Calculated properties

BaCo2N2, (101) film, about 8 Å thick (on the ordered crystal's own axes), with Cu for the outermost Co | r2SCAN (remark: doubtful) | net magnetic moment μ 0.13 μB per atom
FeRhNi2 in I4/mmm, (100) surface, 3.6 Å film | HSE12s | net magnetic moment μ 1.64 μB per atom
MoCoNi in P3m1 | r2SCAN | net magnetic moment μ 0.51 μB per atom
Fe6Pt5Ni in Immm, (001) surface, 5.6 Å film | r2SCAN | net magnetic moment μ 1.85 μB per atom
GdS2 in P21/c, (001) facet, t_film = 7.8 Å | PBEsol | net magnetic moment μ 2.33 μB per atom
FeCoPt2 in Pmmm | PBEsol | net magnetic moment μ 1.37 μB per atom
ErAg2In in Fm-3m, (110) surface, 7.3 Å film | PBEsol | net magnetic moment μ 0.61 μB per atom
Gd2AgZn in P4/mmm, (110) facet, t_film = 5.1 Å | PBEsol+U+SOC | net magnetic moment μ 3.94 μB per atom